Calculations on Na7LiO4 (P-43m) with DFT-r2SCAN yield a formation energy per atom of -1.4 eV/atom. Calculations on CuGaTe₄Zn₂ (I4̄2m) with DFT-PBEsol yield a formation energy per atom of -0.3 eV/atom. With r2SCAN+rVV10, we obtain for Ba₂SbTe₄Tl (C2/m) a formation energy per atom of -1.1 eV/atom. Calculations on AsCa₂GePd₄ (Pmn2₁) with DFT-r2SCAN yield a formation energy per atom of -0.8 eV/atom. With r2SCAN+rVV10, we obtain for MnSe₂ (Pnnm) a formation energy per atom of -0.6 eV/atom. Experimentally, MnSe2 (Pa-3) has a formation enthalpy of -40 kcal/mol. Calculations on Ba4Ta2O9 (P63/mmc) with DFT-r2SCAN yield a formation energy per atom of -3.2 eV/atom. With DFT-r2SCAN, we obtain for RhAu2Zn2 (I4/mmm) a formation energy per atom of -0.3 eV/atom. With r2SCAN+rVV10, we obtain for Cd₂ThZr₅ (P4/mmm) a formation energy per atom of 0.0 eV/atom. With r2SCAN+rVV10, we obtain for CrF₆Nb (P1̄) a formation energy per atom of -3.1 eV/atom. With DFT-PBEsol, we obtain for CdF₆LuRb (P3̄) a formation energy per atom of -3.1 eV/atom. Calculations on LiS₃Ta (C2/m) with DFT-r2SCAN yield a formation energy per atom of -1.2 eV/atom. With DFT-r2SCAN, we obtain for EuNaS₂ (R3̄m) a formation energy per atom of -1.8 eV/atom. Calculations on Au₃Ga₄IrLa₂ (P4mm) with DFT-r2SCAN yield a formation energy per atom of -0.8 eV/atom. With DFT-r2SCAN, we obtain for BaBi₂Pd₂ (P2₁/m) a formation energy per atom of -0.7 eV/atom. With r2SCAN+rVV10, we obtain for ClI₃Pd (Cc) a formation energy per atom of -0.2 eV/atom. With DFT-r2SCAN, we obtain for K2CoFeTe3 (Cm) a formation energy per atom of -0.6 eV/atom. Calculations on AlB2-type B₂Ta (P6/mmm) (treated as non-magnetic) with DFT-PBE yield a formation energy per atom of -0.7 eV/atom. When B2Ta (hexagonal, P6/mmm) is measured, the formation enthalpy is -209.2 kJ/mol (298 K). Calculations on RbCrH4 (P4/mmm) with DFT-r2SCAN yield a formation energy per atom of -0.1 eV/atom. Calculations on AuCu₄Tb (F4̄3m) with DFT-r2SCAN yield a formation energy per atom of -0.4 eV/atom. Calculations on B₂CoFe₄P (I4/mcm) with DFT-r2SCAN yield a formation energy per atom of -0.3 eV/atom. Calculations on V5B10C2 (Amm2) with DFT-r2SCAN yield a formation energy per atom of -0.5 eV/atom. Calculations on Cr₂O₄Sr (Fd3̄m) with DFT-r2SCAN yield a formation energy per atom of -2.5 eV/atom. Calculations on C₄Mo₂Ta₃ (R3̄m) with DFT-r2SCAN yield a formation energy per atom of -0.5 eV/atom. Calculations on wurtz-stannite CdLi₂S₄Sn with HSEsol yield a formation energy per atom of -1.0 eV/atom. Calculations on hexagonal F₆GeRb₂ (P6₃mc) with DFT-r2SCAN yield a formation energy per atom of -3.0 eV/atom. Calculations on Cr2GeO5 (P-1) with DFT-r2SCAN yield a formation energy per atom of -2.2 eV/atom. With r2SCAN+rVV10, we obtain for SnTe₃Tl₄ (R3̄m) a formation energy per atom of -0.3 eV/atom. With r2SCAN+rVV10, we obtain for Li4PrZnSb3 (R3m) a formation energy per atom of -0.8 eV/atom. Calculations on TaGeB (Cmcm) with DFT-PBE yield a formation energy per atom of -0.3 eV/atom. Calculations on SnS4 (P-1) with r2SCAN+rVV10 yield a formation energy per atom of -0.3 eV/atom. Calculations on AlMn₆O₉Y (Cm) with r2SCAN+U yield a formation energy per atom of -2.4 eV/atom. Calculations on Au₂Br₆Tc (I4/m) with r2SCAN+rVV10 yield a formation energy per atom of -0.3 eV/atom.